DFT results

orthorhombic K2CuVSe4 (Fddd)
functional: r2SCAN meta-GGA
shear modulus: 11 GPa
Young's modulus: 27 GPa

hexagonal Ba4Ta2O9 (P6_3/m), neutral vacancy on the O sublattice
functional: r2SCAN meta-GGA
change of the net moment by a vacancy: 0.00 μB

rhombohedral V13Mo26C26O (R3), nonmagnetic calculation
functional: r2SCAN meta-GGA
volume: 10.9 Å³ per atom

ε-VO(PO4) (Cc)
functional: r2SCAN meta-GGA
net moment: 0.00 μB per atom

1:2 ordered perovskite Ba3NiNb2O9
functional: r2SCAN meta-GGA
volume: 13.6 Å³ per atom

tetragonal NiPt4(1 2 1) slab (I4/m)
functional: r2SCAN meta-GGA
surface energy: 1.67 J/m²

rhombohedral Bi6MoO12 (R-3)
functional: a fit to the RPA's screening (on r2SCAN's bands)
inverse range of the screening: 1.30 Å⁻¹

monoclinic Cu16Cd8Si8TeSe24S7(0 0 1) slab (Cm)
functional: r2SCAN meta-GGA
surface energy: 0.37 J/m²